Computed values

Al2 Cu2 Fe1 Pd1 Ti2 (No. 115); r2SCAN; absolute value of the nuclear quadrupole coupling constant of aluminum: 1.51 MHz; highest pure quadrupole resonance frequency of aluminum: 0.443 MHz
Ge1 Ir2 La4 (No. 122); r2SCAN; average volume per atom: 27.2 Å3/atom
Dy1 Ge1 Pt1 (No. 62); r2SCAN; absorptive part of the interband relative permittivity at 0.5 eV: 28; absorptive part of the interband relative permittivity at 0.75 eV: 24; absorptive part of the interband relative permittivity at 1 eV: 20; absorptive part of the interband relative permittivity at 1.25 eV: 16; absorptive part of the interband relative permittivity at 1.5 eV: 18; absorptive part of the interband relative permittivity at 2 eV: 14
In2 Li2 S1 Se3 (No. 5); r2SCAN+rVV10; average volume per atom: 24.9 Å3/atom
Fe1 Pd2 Sc3 (No. 123); r2SCAN; PDOS(E_F) of scandium 3d orbitals per eV per atom of Sc: 0.58; PDOS(E_F) of iron 3d orbitals per eV per atom of Fe: 1.58; PDOS(E_F) of palladium 4d orbitals per eV per atom of Pd: 0.14
Au1 La4 Ru1 (No. 15); r2SCAN; net magnetization: 0.05 μB per atom
Cs2 N2 Te1 (No. 166); r2SCAN+rVV10; hole effective mass in the ab plane: 1.9 m_e; hole effective mass along the c axis: 2.1 m_e
ordered CsBr0.8Cl0.2 (No. 71); r2SCAN+rVV10; shortest Cs–Cl distance: 3.48 angstrom; shortest Cs–Br distance: 3.58 angstrom
Y2Se (Cmcm); r2SCAN+rVV10; plasma frequency: 2.62 eV; √⟨v_F²⟩: 3.30 ×10⁵ m/s; ρλ: 24.7 ×10⁻¹⁶ Ω m²; plasma frequency along the direction where it is lowest: 2.24 eV; ω_p,max: 2.85 eV; ρλ product along the best axis: 21.3 ×10⁻¹⁶ Ω m²
Al4 Au8 Ca1 (No. 139); r2SCAN; shortest Au–Al distance: 2.68 angstrom; shortest Ca–Au distance: 2.94 angstrom
Sr3Fe3N5 (P-1); r2SCAN; mean Sr Bader volume: 17.5 Å³; mean Fe Bader volume: 10.1 Å³; mean N Bader volume: 15.9 Å³
Cl2 H4 Mg1 S2 (No. 12); r2SCAN+rVV10 shifted to the HSE06 gap; n(0): 1.74; electronic dielectric constant: 3.03; n at 589 nm: 1.77; Δn(λ → ∞): 0.093; optical birefringence at 589 nm: 0.098; Abbe no.: 40